r2SCAN meta-GGA predicts that pyrochlore Sc₂Mn₂O₇ (remark: with a gain too small to trust) has a magnitude of the spin-spiral wave vector q of 167 ° per nm, a pitch length of the magnetic spiral of 22 Å and a deviation from collinearity of the nearest mutually rotated spins in the spin spiral of 40 degrees.
r²SCAN+U gives MoFeO₃ (space group C2/m, monoclinic) a magnitude of the spin-spiral wave vector q of 293 ° per nm, a pitch length of the magnetic spiral of 12 Å and a deviation from collinearity of the nearest mutually rotated spins in the spin spiral of 85 degrees.
r²SCAN+U gives RuNi₂Mg₂Li₃O₈ (space group Cmm2, orthorhombic) a magnitude of the spin-spiral wave vector q of 377 ° per nm, a pitch length of the magnetic spiral of 10 Å and a deviation from collinearity of the nearest mutually rotated spins in the spin spiral of 78 degrees.
r²SCAN+U predicts that Mg2VO3 (space group C2/m) has a magnitude of the spin-spiral wave vector q of 503 ° per nm, a pitch length of the magnetic spiral of 7 Å and a deviation from collinearity of the nearest mutually rotated spins in the spin spiral of 75 degrees.